Task: estimate the harmonic transition-state theory on r2SCAN+rVV10//rev-vdW-DF2 result for the surface reaction CH₂(ads) + O(ads) → CH(ads) + OH(ads) on Ru(10-11) (remark: the same calculation in rev-vdW-DF2 missed its lab check on barriers).
Answer: log10 of the forward rate constant in s⁻¹ (200 °C, per site at unit coverages) 2.2, log10 of the forward rate constant in s⁻¹ (300 °C, per site at unit coverages) 4.2, log10 of the forward rate constant in s⁻¹ (400 °C, per site at unit coverages) 5.5 and log10 of the backward rate constant in s⁻¹ (300 °C, per site at unit coverages) 0.7

Task: estimate the r2SCAN+rVV10 result for the band of the rock of NH2 bonded to Si (mixed with the bend of NH bonded to two Si; 7 modes per cell) at the reacting site before the step N-MoF5* + N2H4 → N-MoF4(NHNH2)* + HF (earlier: MoF6 binds at N-H and loses F as HF; one surface proton had also moved) on (0001)-oriented β-Si₃N₄ with 6.0 NH₂ and 6.0 NH surface species per nm² (1.5 nm² surface cell) (remark: such values missed their lab check in r2SCAN+rVV10; less sure, as it couples to atoms that were held).
Answer: harmonic wavenumber of the band's lowest mode 799 cm-1 and harmonic wavenumber of the band's highest mode 881 cm-1

Task: estimate the HSE06 + one-dimensional multiphonon theory result for Hᵢ in hafnon (hafnium silicate) (M_tot = 1 μ_B at q = 0, M_tot = 0 μ_B at q = -1) (remark: one charge is never the lowest (negative U); one vibration describes it poorly; such values missed their lab check badly, and real capture can be far faster).
Answer: direct multiphonon capture cross-section at 300 K (electron capture at charge 0) 1.6e-16 cm², direct multiphonon capture cross-section at 150 K (electron capture at charge 0) 7e-17 cm², direct multiphonon capture cross-section at 450 K (electron capture at charge 0) 3.7e-16 cm², direct multiphonon capture coefficient at 300 K (electron capture at charge 0) 7.8e-10 cm³/s and activation energy of the capture cross-section near 300 K (electron capture at charge 0) 0.05 eV

Task: estimate the ωB97M-V//ωB97X-D3(BJ) result for the gas-phase dissociation SiI(NMe2)⁺ → Si(NMe2)⁺ + I (remark: not checked against measurements).
Answer: dissociation energy at 0 K 0.95 eV

Task: estimate the ωB97X-D3(BJ) result for the transition-state structure for vapor-phase formation of W(OSiH₂OSiH₂OSiH₂F)F₅ from WF₆ and cyclo-(OSiH₂OSiH₂OSiH₂) (singlet path; second reactant: a molecular model of a siloxane ring of three Si; surface modeled: silica).
Answer: Si-F distance (forming bond) 1.82 Å and Si-F Mayer bond order (forming bond) 0.58

Q: What does rev-vdW-DF2 give for an ordered monolayer of the thiol C6H6S (R-SH → RS* + H*, R = phenyl, H* on a surface anion) on bare anatase TiO2(101) (remark: not checked against measurements; a small difference, which magnifies errors)?
A: The reaction energy per added molecule (on going from 3.45 to 5.17 per nm², negative if favourable) is 0.0 eV.

Task: estimate the transition-state theory on optB88-vdW//r2SCAN+rVV10 result for bis(ethylcyclopentadienyl)ruthenium adsorbed on a full inhibitor layer of butylphosphonic acid (bound by BuPO3H2 + OH* → PC4H10O3* + H2O; 5.6 per nm²) on Cu2O(100) with 5.6 bridging OH per nm² (a model of copper's native oxide) (1.43 nm² cell) (remark: not checked against measurements; crowded by its periodic images; with estimated vibrations).
Answer: log10 of the rate constant of molecular desorption in s⁻¹ (150 °C) 11.2 and log10 of the rate constant of molecular desorption in s⁻¹ (250 °C) 12.6

Q: What does DFT (PBEsol) give for fluorine at the coincidence-lattice interface of molybdenum (110) with the oxygen-terminated (0001) face of α-quartz SiO₂ (1 solute per 1.19 nm², 17:6 surface unit cell match, twist angle 4.7°, SiO₂ strain -0.9% and -4.3%) (remark: the same calculation in r2SCAN missed its lab check; an idealized interface, with no sites tried inside the SiO2; the partner has distorted; the conductor would break within itself first; the fracture surfaces are metastable; the bare oxygen-rich face may have a lower form)?
A: The Rice-Wang change in the work of separation per solute atom (negative if embrittling) (solute on the Mo fracture surface) is -1.15 eV.